Calculated properties

compound  symmetry  system  functional  result
Ge5SiSn4  Cm, #8  -  SOGGA  density of states within about 0.4 eV of the Fermi level 0.102 states/eV per atom
Co3CdN (cobalt cadmium nitride)  Pm-3m, #221  -  r2SCAN  density of states within about 0.4 eV of the Fermi level 0.710 states/eV per atom; spin polarisation near the Fermi level -68.65 %; largest spin moment on one atom 1.278 μB
As4SSc6Te  C2/m, #12  -  LDA  density of states within about 0.4 eV of the Fermi level 0.333 states/eV per atom; energy of mixing from Sc3As2S and Sc3As2Te in the Immm structure 5.341 meV/atom
Fe4Co2PdNi  P4mm  Ru substituting for Co (13-fold site), 12.5% Ru  PBEsol  density of states within about 0.4 eV of the Fermi level 1.026 states/eV per atom; spin polarisation near the Fermi level -50.41 %; net spin moment of the cell 59.55 μB; largest spin moment on one atom 2.814 μB